Simulation summary

Q: What does r²SCAN give for HfTiOs2P2 [P-62m]?
A: The E_f is -0.93 eV atom⁻¹.